Computed values

## CuAl2-type In₂Ag, (101)-oriented surface, film 4.5 angstroms in thickness
PBE results
surface energy: 0.51 J/m2

## intermetallic Fe₂Ni (#164), (0001)-oriented surface, film 12.3 angstroms in thickness
PBE results
net magnetic moment: 2.04 μB/atom

## Li2ClI (R-3m)
RPBE results
volume: 23.8 Å³/atom

## ordered Ga₀.₂₅Al₀.₇₅, (100)-oriented slab, slab thickness ca. 13 Å, Miller indices {211} in the underlying cubic lattice, In substitution at the outermost Ga positions
PBE results
mean distance to the nearest neighbour: 2.838 Å
height between the outermost atoms: 13.10 Å
distance from a replaced site to the nearest atom of the rest of the film: 3.040 Å

## O3-sodium cobalt oxide (#166), (112̄0)-oriented surface, film 4.3 angstroms in thickness
PBE results
work function: 3.27 eV

## intermetallic W₅Re₂ (#12), (110)-oriented surface, film 4.3 angstroms in thickness
PBEsol results
density of states within about 0.2 eV of the Fermi level: 1.003 states/eV per atom

## rutile HfO2 (P42/mnm), (001) surface, 6.4 Å film
CHGNet 0.3.0 (machine-learned potential) results
surface energy: 1.26 J/m2

## H₂NiO₂ (#164), 2D sheet, 1-layer
r2SCAN+rVV10 results
mean electron effective mass: 0.70 m_e